First-principles data

* HfZrO$_4$ (No. 7), substitutional sulfur impurity at the oxygen site, polar orthorhombic polymorph, (001) planes occupied alternately by hafnium and zirconium, net charge +1, electron spin 1/2, at the oxygen position averaging 2.11 Å from 2 Hf and 1 Zr, symmetry close to C1: DD-PBE0 on HSE06 geometries (remark: this charge is never the stable one) total net spin on hafnium atoms 0.00 electrons, total net spin on oxygen atoms 0.37 electrons, total net spin on sulfur atoms 0.64 electrons, total net spin on zirconium atoms -0.01 electrons
* m-HfO$_2$, substitutional magnesium impurity at the hafnium site paired with a substitutional tantalum impurity at the hafnium site, 0 charge state, S = 1/2, symmetry close to C1: DD-PBE0 on HSE06 geometries (remark: this charge is never the stable one) total net spin on hafnium atoms -0.03 electrons, total net spin on magnesium atoms 0.00 electrons, total net spin on oxygen atoms 1.03 electrons, total net spin on tantalum atoms 0.00 electrons